First-principles data

compound, case, theory, remark, "core-level Hf 4f7/2 binding energy (from the vacuum level of the adsorbate-free surface, calibrated to one measured line) [eV]"
pristine (001) facet of m-HfO2, "surface Hf atom (bonded to 5 O, and to S of the adsorbate; 0.8 Å below the adsorbate-free surface's top heavy atom) beside intact adsorbed H2S, surface coverage 0.95 nm⁻²", HSE06 ΔSCF on r2SCAN+rVV10 geometries, "its lab check passed, but had no case like this; the surface is metastable, as it has a lower form; its calibration, in a metal, may not carry over; at best metastable, as a reacted form is lower; less sure for a transition metal in a compound", 22.10